With r2SCAN meta-GGA, we obtain for Cu₂CdGeSe₂Te₂ (#5) a heat of formation of -0.3 eV per atom.
Calculations on VRh (P4/mmm) with SCAN (remark: doubtful: it includes the strain energy of another functional's geometry) yield a heat of formation of -0.5 eV per atom.
Calculations on Rb₂CuAuI₆ (#139) with r2SCAN meta-GGA yield a heat of formation of -0.9 eV per atom.
Calculations on ZrSn₂PtSe₈ (#10) with r²SCAN+rVV10 (remark: doubtful: it includes the strain energy of another functional's geometry) yield a heat of formation of -0.7 eV per atom.